Simulation summary

According to a mean-field microkinetic model on r2SCAN+rVV10//rev-vdW-DF2 (worse than guessing on published processes), thermal ALD of PtSi on Si-terminated PtSi(011) (axes b < a < c) from PtF6, then SiH3N(CH3)2 (doses: 10 Pa for 2 s then 100 Pa for 10 s, with 5 s purges) (remark: this model missed its lab check; some by-products' volatility is assumed; saturation is unsure, as dense layers rebuild the surface; no growth of PtSi, with solid C favoured; that may be false, as this functional puts deposition too far uphill) has a net areal density of Pt atoms added per cycle at 100 °C of 0.00 atoms/nm² and a net areal density of Si atoms added per cycle at 100 °C of 0.00 atoms/nm².